| Crystal | Space group | Method | Result |
|---|---|---|---|
| AgIrSr2C | P4/mmm | DFT (r2SCAN) | mean Bader basin volume (Sr) 19.3 Å³; mean Bader basin volume (Ir) 30.2 Å³; mean Bader basin volume (Ag) 34.3 Å³; mean Bader basin volume (C) 13.9 Å³ |
| Y2TlNa3O6 | C2/m | DFT (r2SCAN) | mean Bader basin volume (Na) 8.4 Å³; mean Bader basin volume (Tl) 16.4 Å³; mean Bader basin volume (Y) 12.3 Å³; mean Bader basin volume (O) 16.3 Å³ |